- TiPdZnIn in F-43m: DFT-r2SCAN permittivity at 633 nm (ε1) 2.5, permittivity at 633 nm (ε2) 13
- Sr2Pb2Cu3CmO8 in P2/m: r2SCAN shifted to the HSE06 gap computed onset above band gap 0.04 eV, onset of direct absorption at 10 per μm 2.82 eV, direct absorption at 589 nm 0.00 per μm, efficiency of an ideal solar cell 0.5 μm thick by direct absorption 18.0 %
- Sc2MgHfAs4 in P2/m: DFT-r2SCAN states at Fermi level with spin-orbit coupling 0.12 per eV per atom
- La2Rh6P (lanthanum rhodium phosphide) in Fm-3m: DFT-r2SCAN mean Bader basin volume (La) 18.3 Å³, mean Bader basin volume (Rh) 17.8 Å³, mean Bader basin volume (P) 11.9 Å³